First-principles data

Within DFT (PBEsol), LaCo$_{2}$PtAl$_{2}$ intermetallic (Cccm) (remark: doubtful: the cell and its end members may not have kept one structure) is found to have an energy of mixing ΔE$_{mix}$ (reference states: LaPt$_{3}$Al$_{2}$ and LaCo$_{3}$Al$_{2}$, both in space group P6/mmm) of -27.54 meV atom⁻¹.